First-principles data

1. methylated amorphous SiO2 (a model of SiOCH), with 2.8 Si-CH3 and 1.4 OH per nm², reaction O-H* + Ru(acac)3 → O-Ru(acac)2* + Hacac (Ru(acac)3 = tris(acetylacetonato)ruthenium) at a full inhibitor layer of (dimethylamino)trimethylsilane (bound by SiMe3(NMe2) + H* → SiC3H9* + C2H7N; 0.7 per nm²), 1.45 nm² cell: optB88-vdW//r2SCAN+rVV10 (remark: not checked against measurements; an unconfirmed saddle; crowded by its periodic images; one patch of a glass that a learned potential made; the slab may have a lower form) activation energy from the adsorbed state 1.73 eV
2. bare Si(111)-(2×2) surface with adatoms, reaction Si2H6(g) → SiH3* + SiH3* (dissociative adsorption; SiH3 goes to the Si adatom and SiH3 to the Si rest atom) at an adatom and the nearest rest atom (bare Si and bare Si), 1.54 nm² supercell: HSE06-D3(BJ)//r2SCAN+rVV10 (remark: r2SCAN+rVV10 missed its lab check on barriers) activation barrier relative to the adsorbed state 0.48 eV, relative energy of the transition state (zero = separated reactants) -0.06 eV, reverse activation barrier E_a(rev) 2.38 eV, overall activation energy, largest rise from any state to a later one 0.48 eV